Q: What does LDA give for F6 Li1 Rb1 Zn1 (P312) (+1.5% uniaxial strain parallel to [0001])?
A: The calculated band gap Eg is 0.00 eV.

Q: What does HSE06 give for wolframite-type indium niobate?
A: The calculated band gap Eg is 4.82 eV.

Q: What does HSE12s give for La1 Ni1 Pd1 Zn1 (R3m)?
A: The calculated band gap Eg is 0.00 eV.

Q: What does HSE06 give for Sc3ZnAl3Ge2 (P-62m)?
A: The calculated band gap Eg is 0.00 eV.